We ran r2SCAN on Ca3SiO [No. 74] (-3% equibiaxial strain in (010)) and found that its longest distance from Si to its first shell of neighbours is 3.436 Å and its strain normal to the (010) plane is 1.329 %. We ran r2SCAN on VW2Si6 [Immm] (at 4 GPa) and found that its longest distance from Si to its first shell of neighbours is 2.652 Å and its change in volume is -1.760 %. We ran r2SCAN on Ti2NbVSi4 [No. 47] and found that its longest distance from Si to its first shell of neighbours is 2.919 Å. When TiSiGe [Fdd2] is calculated with r2SCAN, the longest distance from Si to its first shell of neighbours is 2.840 Å. When HfNb2Pd15Si3 [Cmmm] (+0.8% uniaxial strain along [010]) is calculated with r2SCAN, the longest distance from Si to its first shell of neighbours is 2.458 Å and the mean transverse strain is -0.266 %. We ran r2SCAN on NbW2Ge2Si4 [No. 42] and found that its longest distance from Si to its first shell of neighbours is 2.713 Å. We ran r2SCAN on TaNbNi2Si2 [Pmn21] and found that its longest distance from Si to its first shell of neighbours is 2.655 Å. When CoNiGeSi [No. 6] (-1% equibiaxial strain in (001)) is calculated with r2SCAN, the longest distance from Si to its first shell of neighbours is 2.354 Å and the strain normal to the (001) plane is 0.978 %. We ran r2SCAN on CoNiSi2 [No. 26] (-0.5% equibiaxial strain in (001)) and found that its longest distance from Si to its first shell of neighbours is 2.586 Å and its strain normal to the (001) plane is 0.396 %. When Zn2SiO4-V [Imma] (-1.2% biaxial strain in the (100) plane) is calculated with r2SCAN, the longest distance from Si to its first shell of neighbours is 1.692 Å and the strain normal to the (100) plane is 0.999 %. When ZnSiO3 (zinc metasilicate) [No. 72] (under uniaxial strain of -1% in the [001] direction) is calculated with r2SCAN, the longest distance from Si to its first shell of neighbours is 1.621 Å and the mean transverse strain is 0.510 %. When wurtzite-derived beryllium silicon nitride (-1.5% equibiaxial strain in (001)) is calculated with HSE06, the longest distance from Si to its first shell of neighbours is 1.744 Å and the strain normal to the (001) plane is 0.453 %. We ran r2SCAN on Ge2Si2C [No. 44] (-2.4% equibiaxial strain in (100)) and found that its longest distance from Si to its first shell of neighbours is 2.320 Å and its strain normal to the (100) plane is 1.539 %. When orthorhombic TiNiSi is calculated with r2SCAN, the longest distance from Si to its first shell of neighbours is 2.625 Å. When ordered Sn0.5Ge0.5Si2C2 [No. 8] (external pressure of 3 GPa) is calculated with r2SCAN, the longest distance from Si to its first shell of neighbours is 1.940 Å and the change in volume is -1.746 %. We ran r2SCAN on NiMo2Si2 [No. 12] (under uniaxial strain of +2% in the [001] direction) and found that its longest distance from Si to its first shell of neighbours is 2.774 Å and its mean transverse strain is -0.624 %. We ran r2SCAN on orthorhombic MnCoSi (under uniaxial strain of -2% in the [010] direction) and found that its longest distance from Si to its first shell of neighbours is 2.562 Å and its mean transverse strain is 0.561 %. When Pt3Si [No. 12] (-2% equibiaxial strain in (100)) is calculated with r2SCAN, the longest distance from Si to its first shell of neighbours is 2.559 Å and the strain normal to the (100) plane is 2.516 %. When ordered Cu3Si0.5Ge0.5 [No. 25] (under uniaxial strain of -2% in the [100] direction) is calculated with r2SCAN, the longest distance from Si to its first shell of neighbours is 2.652 Å and the mean transverse strain is 0.733 %. We ran r2SCAN on PbSiGe2 [No. 38] (under uniaxial strain of +0.8% in the [100] direction) and found that its longest distance from Si to its first shell of neighbours is 2.694 Å and its mean transverse strain is -0.192 %. When Ge6Si5C3 [No. 8] (under uniaxial strain of -1% in the [001] direction) is calculated with r2SCAN, the longest distance from Si to its first shell of neighbours is 2.345 Å and the mean transverse strain is 0.265 %. When Sr4Sn3Si [Pmm2] (+3% uniaxial strain along [001]) is calculated with r2SCAN, the longest distance from Si to its first shell of neighbours is 2.783 Å and the mean transverse strain is -0.551 %. We ran r2SCAN on TiMo2TaSi4 [No. 25] and found that its longest distance from Si to its first shell of neighbours is 3.123 Å. When GeSiC3 [No. 44] (external pressure of 5 GPa) is calculated with r2SCAN, the longest distance from Si to its first shell of neighbours is 1.897 Å and the change in volume is -2.189 %. We ran r2SCAN on beta-zirconium monosilicide [No. 63] (under uniaxial strain of +0.75% in the [100] direction) and found that its longest distance from Si to its first shell of neighbours is 2.923 Å and its mean transverse strain is -0.198 %. When ordered Sn0.5Si3.5C [No. 8] (+0.8% equibiaxial strain in (001)) is calculated with r2SCAN, the longest distance from Si to its first shell of neighbours is 2.543 Å and the strain normal to the (001) plane is -0.442 %. We ran PBEsol on orthorhombic tridymite (SiO2) [C2221] (+2% uniaxial strain along [100]) and found that its longest distance from Si to its first shell of neighbours is 1.621 Å and its mean transverse strain is 0.366 %. When Ag2ZnSiS4 [No. 7] (under uniaxial strain of +1.5% in the [001] direction) is calculated with HSE06, the longest distance from Si to its first shell of neighbours is 2.136 Å and the mean transverse strain is -0.500 %. We ran r2SCAN on ordered Hf0.5Zr1.5MoSi2 [No. 38] and found that its longest distance from Si to its first shell of neighbours is 2.795 Å. When thortveitite-type indium disilicate (under uniaxial strain of -0.8% in the [001] direction) is calculated with HSE06, the longest distance from Si to its first shell of neighbours is 1.633 Å and the mean transverse strain is 0.275 %. When GeSi13 [No. 8] (external pressure of 1.5 GPa) is calculated with r2SCAN, the longest distance from Si to its first shell of neighbours is 2.385 Å and the change in volume is -1.505 %. When GeSi2O6 [No. 21] is calculated with r2SCAN, the longest distance from Si to its first shell of neighbours is 1.612 Å.